Calculated properties

* Li23Zr12N23 (R3): HSE06 calculated band gap with spin-orbit coupling 1.87 eV
* Mg15CdO16 (Im-3m): HSE06 calculated band gap with spin-orbit coupling 5.67 eV, density 3.98 g/cm³, energy above competing phases 26 meV/atom
* Ga28As6P21N (R3): r2SCANh calculated band gap with spin-orbit coupling 1.87 eV, density 4.49 g/cm³, energy above competing phases 29 meV/atom
* PbZn31Te32 (P-43m): HSE06 calculated band gap with spin-orbit coupling 1.54 eV
* PdZn15P32 (P1): HSE06 calculated band gap with spin-orbit coupling 0.54 eV
* CsK3Ba8O10 (P-3m1): HSE06 calculated band gap with spin-orbit coupling 2.04 eV
* Sn7OsSi16O48 (P2): HSE06 calculated band gap with spin-orbit coupling 2.13 eV
* Hf4Zr3SbO16 (P1): HSE06 calculated band gap with spin-orbit coupling 3.48 eV